Simulation summary

tetragonal SnCuRh2 (I4/mmm, #139) by optPBE-vdW => density of states within about 0.4 eV of the Fermi level 0.512 states/eV per atom
orthorhombic AlMn2Si (Immm, #71) by DFT-LDA => density of states within about 0.4 eV of the Fermi level 0.740 states/eV per atom, spin polarisation near the Fermi level -34.93 %, largest spin moment on one atom 1.811 μB